{"compound": "PrNiP", "space_group": "P63/mmc", "system": "element: Ni", "method": "DFT-r2SCAN", "mean Ni 2p3/2 core-level shift due to screening [eV]": -0.05}